PBEsol gives InGaAl3N5 in R3m (remark: doubtful) a direction-averaged optical dielectric constant of 5.600 and a direction-averaged n(0) of 2.366.
PBEsol predicts that AlGeInTe₃ in P3m1, #156 has a volume per atom of 26.8 Å^3/atom.
PBEsol gives Mg₂Pb₅S₅Se₂ in R3m, #160 a volume per atom of 24.2 Å^3/atom.
SCAN+rVV10 predicts that TiSnPtSe6 in P3m1 (+3.6% biaxial strain in the (0001) plane) has an electronic DOS in a window of about ±0.2 eV centered on the Fermi energy of 0.235 states/eV per atom, an E_strained − E_unstrained of 25.89 meV per atom and an average in-plane stress (tensile positive) of 4.805 GPa.